* NbFeSi in Pnma: DFT-r2SCAN formation energy per atom -0.56 eV atom⁻¹
* K2SrBe2H8 in R-3m, No. 166: r2SCAN, of the electrons alone, at long wavelengths refractive index (RI) 1.756, birefringence 0.051